r²SCAN+rVV10 gives the reaction Nb-O + HF → Nb-F + H-O of one molecule with one Nb-O bond in Nb₂O₅ in the amorphous state (at one 1.79 Å bond picked for a low transition state, with the attacked Nb bonded to 6 O, and the leaving O to 2 Nb at an angle of 144° to the bond, in the product) (remark: a learned potential made the glass; other bonds change too; the molecule falls apart with no barrier; the attacked bond doesn't fully break) a net Bader charge of the niobium atom under attack of 2.91 e, a Bader effective charge of the departing O atom of -1.25 e, a QTAIM charge of the molecule's F atom of -0.74 e and a Bader charge on the transferred H atom of 0.64 e.